First-principles data

[HSE06] alpha-Al2O3, Zr on the Al site paired with Hf on the Al site, charge +1, spin 1/2, about C3 symmetry, nucleus: O with 3 Al at 1.85 to 2.01 Å and 1 Hf at 2.00 Å, 4.04 Å from the atom with the most spin, mean of 3 alike (remark: the sign means little, as η is near 1): quadrupole coupling eQVzz/h of ¹⁷O = 2.31 MHz, field-gradient asymmetry η = 0.92
[PBEsol on HSE06 geometries] monoclinic ZrO2 (P21/c), missing O atom paired with Ti on the Zr site, charge -1, spin 1/2, on the O site with 3 Zr at a mean 2.09 Å, about C1 symmetry, nucleus: O with 2 Zr at 2.03 to 2.12 Å and 1 Ti at 2.04 Å, 2.04 Å from the atom with the most spin (remark: the sign means little, as η is near 1): quadrupole coupling eQVzz/h of ¹⁷O = -0.58 MHz
[r2SCAN on HSE06 geometries] monoclinic HfO2 (P21/c), Mg on the Hf site paired with C on the O site, charge +1, spin 1/2, on the O site with 3 Hf at a mean 2.08 Å, about C1 symmetry, nucleus: O with 4 Hf at 2.12 to 2.27 Å and 1 O at 2.42 Å, 2.47 Å from the atom with the most spin: quadrupole coupling eQVzz/h of ¹⁷O = -0.96 MHz, net spin on the atom (in its Voronoi cell) = 0.022 electrons
[DD-PBE0 on HSE06 geometries] alpha-quartz SiO2, Cu interstitial paired with Ge on the Si site, charge +2, spin 1/2, about C1 symmetry, nucleus: O with 2 Si at 1.65 to 1.67 Å and 1 Cu at 2.24 Å, 2.24 Å from the atom with the most spin (remark: the sign means little, as η is near 1): quadrupole coupling eQVzz/h of ¹⁷O = -4.76 MHz
[r2SCAN on HSE06 geometries] cubic Y2O3 (Ia-3), Zn on the Y site, charge +1, spin 1, on the Y site with 6 O at a mean 2.28 Å, about C2 symmetry, nucleus: O with 4 Y at 2.24 to 2.38 Å, 2.8 Å from the atom with the most spin, mean of 2 alike (remark: a lower, rearranged state exists; the sign means little, as η is near 1): quadrupole coupling eQVzz/h of ¹⁷O = -1.59 MHz
[PBEsol on HSE06 geometries] ZrHfO4 (Pc), Mn on the Hf site, polar orthorhombic phase, Hf and Zr in alternate (001) planes, charge -1, spin 2, about C1 symmetry, nucleus: O with 1 Mn at 1.97 Å, 1 Hf at 2.07 Å and 1 Zr at 2.20 Å, 1.97 Å from the atom with the most spin (remark: the sign means little, as η is near 1): quadrupole coupling eQVzz/h of ¹⁷O = -3.11 MHz
[r2SCAN on HSE06 geometries] beta-Ga2O3, Hg on the Ga site, charge +1, spin 1, on the Ga site with 6 O at a mean 2.00 Å, about Cs symmetry, nucleus: O with 3 Ga at 1.89 to 2.08 Å and 1 Hg at 2.20 Å, 2.2 Å from the atom with the most spin, mean of 2 alike: quadrupole coupling eQVzz/h of ¹⁷O = -3.02 MHz, net spin on the atom (in its Voronoi cell) = 0.196 electrons
[r2SCAN on HSE06 geometries] rutile GeO2 (P42/mnm), Ag on the Ge site, charge 0, spin 1/2, about D2h symmetry, nucleus: O with 2 Ge at 1.86 to 1.90 Å and 1 Ag at 1.97 Å, 1.97 Å from the atom with the most spin, mean of 4 alike: quadrupole coupling eQVzz/h of ¹⁷O = 10.0 MHz, net spin on the atom (in its Voronoi cell) = 0.037 electrons